First-principles data

At the r2SCAN meta-GGA level, Ru₂DyGe₂ in #139 shows a states at the Fermi level of 0.43 per eV per atom. At the r2SCAN meta-GGA level, Cu₉Zr₂Y in #166 shows a states at the Fermi level of 0.71 per eV per atom. According to r2SCAN meta-GGA, Rh₃Pu in #221 has a states at the Fermi level of 0.83 per eV per atom. At the r2SCAN meta-GGA level, Ni₆MgAs₃P in #187 shows a states at the Fermi level of 0.52 per eV per atom.